Simulation summary

At the HSE level, SnPb$_3$STe$_3$ (R3m) (uniaxial strain ∥ [0001]: +2%, transverse dimensions constant) shows a calculated band gap of 0.84 eV.